Simulation summary

With PBEsol on HSE06 geometries, we obtain for Sc_Si in zinc blende carborundum (3C polytype, charge 0, spin 1/2, about C3v symmetry, nucleus: Si with 4 C at 1.88 to 1.89 Å, 3.3 Å from the atom with the most spin, mean of 3 alike) (remark: the isotropic part lacks core polarization) an isotropic HFCC of ²⁹Si of 2.67 MHz and a ²⁹Si anisotropic hyperfine parameter b (with A∥ = a + 2b) of -0.19 MHz.